Simulation summary

* BaCaF<sub>4</sub> (space group R-3m, No. 166), (11-20)-oriented surface, 10.3 Å film: PBEsol surface energy 0.37 J/m2